Computed values

[PBE0-D3(BJ)//ωB97X-D3(BJ)] dissociative electron attachment to gas-phase Ni(CO)2(PF3) producing Ni(CO)2⁻ and PF3 (remark: not checked against measurements; the double hybrid and the other functionals disagree): minimum energy thermochemically required for the reaction at 0 K = 0.65 eV
[ωB97X-D3(BJ)] gaseous Hf(O)H2⁻, doublet, anion of: dihydridooxohafnium: Hf-O internuclear distance = 1.776 Å, distance from central Hf to ligand H = 1.954 Å, angle H-Hf-H = 111 °, hydrogen–hafnium–oxygen angle = 109 °
[r2SCAN] c-BN, migration of the Ru interstitial, path: the lowest for long-range travel, charge +2 (remark: not checked against measurements): migration barrier at a hydrostatic volumetric strain of -1.5% = 3.605 eV, migration barrier at a hydrostatic volumetric strain of +1.5% = 3.721 eV, migration energy at -2% biaxial strain in the (001) plane for the most favorable orientation = 3.407 eV, migration energy at +2% biaxial strain in the (001) plane for the most favorable orientation = 3.573 eV, minimum hopping barrier among orientations at ε = -1% under uniaxial stress σ ∥ [110] = 3.750 eV, minimum hopping barrier among orientations at ε = +1% under uniaxial stress σ ∥ [110] = 3.754 eV
[a collision-limit estimate on CCSD(T)//PBE0-D3(BJ)] gas-phase reaction TaF4(OtBu) → TaF4 + OtBu (remark: not checked against measurements): log10(k∞,max/s⁻¹) at 200 °C = -32.8, log10(k∞,max/s⁻¹) at 300 °C = -23.6, log10(k∞,max/s⁻¹) at 400 °C = -17.2
[PBE0-D3(BJ)//ωB97X-D3(BJ)] gas-phase ion-pair formation e⁻ + Mo(NtBu)F → Mo(NtBu)⁺ + F⁻ + e⁻ (remark: not checked against measurements): minimum energy thermochemically required for the reaction at 0 K = 8.81 eV
[r2SCAN+rVV10//rev-vdW-DF2] RuH(PF2) adsorbed on Ru(0001) (remark: the same calculation in rev-vdW-DF2 missed its lab check): formation energy referenced to solid Ru and gas-phase HF, PH3 and H2 = -2.38 eV
[harmonic transition-state theory on optB88-vdW//rev-vdW-DF2] reaction cyclo[CH(SiH3)CHCHCHCH]* → (Cp)* + SiH3* on Si/Ti-terminated C54-TiSi2(131) (axes a < b < c) (remark: the same calculation in rev-vdW-DF2 missed its lab check on barriers): log10 of the rate constant of the forward reaction in s⁻¹ at 200 °C = 7.1, log10 of the rate constant of the forward reaction in s⁻¹ at 300 °C = 8.2, log10 of the rate constant of the forward reaction in s⁻¹ at 400 °C = 9.0, log10(k_rev/s⁻¹) at 300 °C, per site at unit coverages = -3.5, log10 of the reaction probability per gas-surface collision at 300 °C = 0.0
[optB88-vdW//rev-vdW-DF2] CH2CO on Ni-terminated delta-Ni2Si(100) (axes b < a < c) (remark: the same calculation in rev-vdW-DF2 missed its lab check): E_ads (negative if bound) = -1.34 eV, formation energy referenced to gas-phase CH4, H2O and H2 = 2.44 eV
[r2SCAN+rVV10] amorphous carbon hydrogenated to 36 at.% H (model composition C96H54), one Ar atom (remark: not checked against measurements; the glass is a bond-switching model): median activation energy of permeability for 5 model cells (peak of the lowest-barrier path across the glass, gas-phase reference) = 2.07 eV, ZPE-corrected Ea for permeation (energy maximum on the lowest-barrier route through the amorphous solid, relative to the free gaseous permeant, median of 5 cells) = 2.09 eV, overall diffusion barrier along the optimal minimum-energy path (MEP) through the glass, referenced to the lowest-energy site (5-cell median) = 2.05 eV, ZPE-corrected diffusion barrier (highest point on the lowest-barrier path through the glass, relative to the most stable site, median of 5 cells) = 2.07 eV
[r2SCAN-D4//ωB97X-D3(BJ)] gas-phase protolysis Al(CH3CH(CH3)O)(CH3)2 + HCl → Al(CH3CH(CH3)O)(CH3)Cl + CH4 (remark: the same calculation in ωB97M-V missed its lab check on activation energies): activation enthalpy ΔH‡ at 298 K for the singlet pathway from isolated reactants = -12.2 kJ/mol
[r2SCAN+rVV10//rev-vdW-DF2] SiH2Cl/HfSi(210) adsorption system (Si-terminated surface, crystal axes chosen so that b < c < a) (remark: the same calculation in rev-vdW-DF2 missed its lab check): formation energy referenced to gas-phase SiH4, HCl and H2 = -2.11 eV
[transition-state theory on r2SCAN+rVV10] bare (110) face of tungsten, reaction Mo(CO)6 → Mo(CO)5* + CO* at a full inhibitor layer of ethanol (bound by EtOH → C2H5O* + ½ H2; 6.7 per nm²), less one molecule per cell,, at a gas pressure of 10 Pa, in a 1.48 nm² simulation cell (remark: not checked against measurements; from a constrained structure, not a true saddle; other bonds change too; the inhibitors move aside, over an unknown barrier; the reference layer relaxed to a lower form; the top may be a constrained point on the way into the layer; with estimated vibrations): log10 of the back-reaction rate constant in s⁻¹ at 250 °C = -20.3
[HSE06 on r2SCAN geometries] a-In–Ga–Zn–O with cation ratio In:Ga:Zn = 2:1:2, O atom (bonded to 3 In and 1 Zn; 3.64 Å from the defect) at an O vacancy (charge +2; the missing O was bonded to 3 In; nearest metals In at 2.2 Å, In at 2.9 Å, In at 3.0 Å, Zn at 3.1 Å and Ga at 3.6 Å) (remark: such values missed their lab check; a learned potential made the glass): ¹⁷O QCC (C_Q) = -4.25 MHz
[HSE06 on r2SCAN geometries] InGaZnO4 (amorphous, low density, 5.24 g/cm³), O atom (bonded to 2 Ga and 1 Zn; 2.99 Å from the defect) at an O vacancy (charge 0; the missing O was bonded to 2 In and 1 Zn; nearest metals In at 1.6 Å, In at 1.7 Å, Zn at 2.2 Å, Ga at 3.2 Å and Zn at 3.3 Å) (remark: such values missed their lab check; a learned potential made the glass): ¹⁷O QCC (C_Q) = 3.78 MHz
[r2SCAN] MIM structure with a monoclinic HfO2(010) dielectric, TiN(001) electrodes and 7.5 × 10¹⁴ cm⁻² of excess O, Hf atom (bonded to 8 O at 2.08 to 2.38 Å; 3.2 Å into the monoclinic HfO2(010) from the electrode's outer plane) in a stack (remark: one small model of the interface): ground-state net Bader charge on the hafnium atom = 2.75 e, number of screening electrons drawn onto the core-hole atom in states within roughly 1 eV of the Fermi energy = 0.29
[PBEsol] C at an interstitial site of the asymmetric 104° (2 -3 5)/(-1 0 -1) grain boundary in NiSi with the MnP structure, MLIP stability rank 47/147 (rank 1 most stable), solute coverage 0.79 atoms/nm² (remark: not checked against measurements; the solute changed the boundary's structure; may depend on the cell's size): energy of segregation from the most favourable site in bulk NiSi (negative if exothermic) = -0.39 eV
[r2SCAN+rVV10] parallel bilayer of CdI2-type PbCl2 on InSe in AbbA BcA stacking, stacking listed bottom to top, anions in uppercase, layers strained to a common in-plane lattice constant (remark: not checked against measurements): E_VBM relative to the top-surface vacuum level, at k = Γ + 0.19(K − Γ) = -6.049 eV, fraction of the VBM probability density in layer 1 from the bottom = 96 %, fraction of the VBM probability density in layer 2 from the bottom = 4 %, Γ-valley conduction band edge Ec relative to the vacuum level on the upper side = -4.317 eV, projected weight of the lowest-energy conduction band state on layer 1 from the bottom = 91 %, projected weight of the lowest-energy conduction band state on layer 2 from the bottom = 9 %
[LAK on r2SCAN geometries] a-In–Ga–Zn–O with cation ratio In:Ga:Zn = 3:2:1, O atom (neighbours Ga at 1.92 Å (which has 3 O), In at 2.16 Å (5 O), Zn at 2.19 Å (5 O), In at 2.32 Å (6 O); 3.04 Å from the defect) at an O vacancy holding one H (charge 0; as H on metal; the missing O was bonded to 2 In, 1 Ga and 1 Zn; nearest metals Ga at 1.9 Å, In at 2.4 Å, Zn at 2.5 Å, In at 2.6 Å and In at 3.6 Å) (remark: not checked against measurements; a learned potential made the glass; it may ionize in a larger cell; this form is never the stable one in HSE06): ¹⁷O Fermi contact term = -41.2 MHz, smallest-magnitude ¹⁷O A-tensor principal component = -33.0 MHz, principal value of A(¹⁷O) with the second-largest magnitude = -33.5 MHz, ¹⁷O hyperfine coupling Azz (largest-magnitude principal value) = -57.0 MHz
[PBEsol ΔSCF on r2SCAN+rVV10 geometries] amorphous SiO2 with 4.1 Si-CH3 per nm², surface Si atom (bonded to 3 O, and to O of the adsorbate; 1.5 Å below the adsorbate-free surface's top heavy atom) beside reacted acetone (turned into C4H9O (with CH3 from the slab, on Si)), coverage 0.69 per nm² (remark: its lab check passed, but had no case like this; one small patch, and a learned potential made the glass; other products may be lower): Si 2p3/2 BE (vs. E_vac of the adsorbate-free surface, one-point calibration to experiment) = 107.57 eV, binding energy offset of the silicon 2p3/2 photoemission peak from the substrate's own peak = -0.26 eV
[HSE06 on r2SCAN+rVV10 geometries] m-ZrO2 (001) slab in vacuum (P21/c, 6 cation layers), 1 H2O(ads) per side per cell, cell area 27 Å² (remark: not checked against measurements; sensitive to the arrangement of H): magnitude of the vacuum-level step across the film = 0.00 eV, ionisation potential shift relative to the clean slab (measured from the bulk valence band maximum, averaged over the two faces) = -0.53 eV
[r2SCAN+rVV10] O-covered Cu(110) at a coverage of 5.6 O atoms/nm², starting from the clean surface, removal of one surface atom as Cu(g), surface area of 0.72 nm² per cell (remark: not checked against measurements; a rebuilt layer, which a real surface needn't reach; an upper bound): ΔE_removal at the most favorable site found, with any ligands drawn from the surface = 4.36 eV
[r2SCAN] a-In–Ga–Zn–O with cation ratio In:Ga:Zn = 2:2:1, O atom (bonded to 3 In and 1 Zn; 3.09 Å from the defect) at interstitial H (charge +1; as a hydroxyl; nearest metals Ga at 2.3 Å, Ga at 2.4 Å, Ga at 2.6 Å, Zn at 2.7 Å and In at 2.7 Å) (remark: such values missed their lab check; a learned potential made the glass): ¹⁷O QCC (C_Q) = 1.43 MHz, EFG tensor asymmetry = 0.53
[TASK] V_O defect in the interface region of a-Al2O3 on a-InGaZnO4, in the amorphous InGaZnO4, 2.4 Å away from interface 1 (remark: one site in one model; shallow levels aren't counted; a nearby site is lower; a lower state of another sort isn't counted; a lower structure may be missing): equilibrium trap charge state with EF at Ev of a-InGaZnO4 = 2 e, stable charge state at the CBM of amorphous InGaZnO4 = 0.00 e
[scalar-relativistic MP2] an isolated pair of neutral Hf and Pb atoms, lowest electronic state found, relative to the separate atoms (remark: not checked against measurements; lacks spin-orbit coupling, which matters here): pair interaction energy at an interatomic distance of 2 Å = 2.502 eV, pair interaction energy at an interatomic distance of 2.2 Å = -0.963 eV, pair interaction energy at an interatomic distance of 2.4 Å = -2.357 eV
[r2SCAN] TiC (Fm-3m, #225), Ag in solid solution, chemical-potential range limited by precipitation of the pure elements or by vacancies forming spontaneously, without other compounds as competing phases (remark: this method missed its lab check): activation energy for C-vacancy-mediated diffusion at equilibrium under Ti-rich conditions, referenced to the most stable site = 3.00 eV, activation energy for C-vacancy-mediated diffusion at equilibrium under C-rich conditions, referenced to the most stable site = 3.80 eV
[r2SCAN] Mo (Im-3m, #229), C interstitial: defect relaxation volume (216-site supercell) = 8.8 Å³, distance from the point-defect atom to the closest molybdenum atom = 1.95 Å, net atomic charge of the C defect atom from Bader analysis = -1.56 e
[harmonic transition-state theory on rev-vdW-DF2] CHOH* ⟶ HCO* + H* at the Si-terminated (011) facet of RhSi (MnP structure type, lattice constants b < a < c) (remark: this method missed its lab check on barriers): log10 of the rate constant of the forward reaction in s⁻¹ at 200 °C = 9.9, log10 of the rate constant of the forward reaction in s⁻¹ at 300 °C = 10.5, log10 of the rate constant of the forward reaction in s⁻¹ at 400 °C = 10.9, log10(k_rev/s⁻¹) at 300 °C, per site at unit coverages = 6.4
[r2SCAN with HSE06 band edges + a polaron self-interaction correction] Si2CN4 (Aea2, #41), B at the C position, growth conditions Δμ_B = -2.75 eV and Δμ_C = 0 eV, measured from the elemental solids or gases (remark: the host itself is unstable; the chemical potentials are unsure; not checked against measurements): ΔEf(q = 0) with the Fermi energy at the VBM = 2.56 eV
[r2SCAN] amorphous In-Ga-Zn oxide (In:Ga:Zn = 2:1:3), O atom (neighbours Ga at 1.87 Å (which has 4 O), Zn at 2.13 Å (4 O), In at 2.20 Å (5 O), In at 2.26 Å (4 O); 2.77 Å from the defect) at an O vacancy (charge +1; the missing O was bonded to 2 In and 1 Zn; nearest metals In at 2.1 Å, In at 2.3 Å, Zn at 2.3 Å, In at 3.0 Å and In at 3.2 Å) (remark: a learned potential made the glass; this form is never the stable one in HSE06): atomic s spin population ρs in the PAW sphere = 0.007 electrons, p component of the local spin magnetization in the PAW sphere = 0.051 electrons
[r2SCAN + dilute-defect thermodynamics] CoSi2 (Fm-3m, #225), 0.2 at% Si above stoichiometry (remark: this method missed its lab check on diffusion in compounds): Ea,eff(V_Co, 300 °C), formation plus migration = 3.05 eV, Ea,eff(V_Si, 300 °C), formation plus migration = 4.52 eV, apparent diffusion activation energy at 300 °C, Si antisite–vacancy complex mechanism, formation plus migration = 2.79 eV, Q2V,eff at 300 °C (E_f,2V + Em,2V) = 3.82 eV, Ea = E_f + Em for diffusion by the Co interstitial mechanism at 300 °C, effective value = 3.66 eV, Ea = E_f + Em for diffusion by the Si interstitial mechanism at 300 °C, effective value = 4.14 eV
[r2SCAN] a-In–Ga–Zn–O with cation ratio In:Ga:Zn = 5:1:3, O atom (bonded to 2 In and 1 Ga at 1.83 to 2.12 Å), melt-quench model no. 2, without defects (remark: such values missed their lab check; a learned potential made the glass): ¹⁷O QCC (C_Q) = 4.79 MHz, EFG tensor asymmetry = 0.15
[r2SCAN] AlAs, Fe at the Al position, uncharged, 5 unpaired e⁻: diagonal element of the isotropic on-site force-constant matrix of Fe = 8.9 eV/Å²